V4P (Pm-3m) by DFT-PBE (remark: doubtful) => volume 15.9 A^3/atom